Task: estimate the DFT (PBE) result for a neutral gallium-site vacancy in Mg3GaAlO6 (space group R3m, no. 160) (supercell of 44 atoms).
Answer: total spin magnetic moment of the cell 3 μ_B and largest on-site spin moment 0.494 μ_B

Task: estimate the r²SCAN+rVV10 result for a niobium-for-tungsten substitution in WMoS4 (space group P-3m1, no. 164) (1 out of 6) (remark: doubtful).
Answer: total spin magnetic moment of the cell 0.173 μ_B and largest on-site spin moment 0.026 μ_B

Q: What does DFT-LDA give for a germanium-for-aluminum substitution in a sheet of aluminum nitride (1 out of 16) (remark: doubtful: the moment doesn't fit the electron count, so bands are partly filled on this k-mesh)?
A: The total spin magnetic moment of the cell is 0.500 μ_B and the largest on-site spin moment is 0.031 μ_B.

Task: estimate the DFT (PBE) result for an aluminum-for-silicon substitution in thortveitite (scandium disilicate) (1 out of 6).
Answer: total spin magnetic moment of the cell 1 μ_B and largest on-site spin moment 0.317 μ_B